Computed values

MnVO(PO4) (P-1), at 600 K by r2SCAN+U => frequency ω at which the normalized cumulative κ_L of 100 nm grains reaches 50% 86 cm⁻¹, frequency ω at which the normalized cumulative κ_L of 100 nm grains reaches 90% 268 cm⁻¹
ScSeS (P-1, No. 2), 600 K by r2SCAN => frequency ω at which the normalized cumulative κ_L of 100 nm grains reaches 50% 67 cm⁻¹, frequency ω at which the normalized cumulative κ_L of 100 nm grains reaches 90% 241 cm⁻¹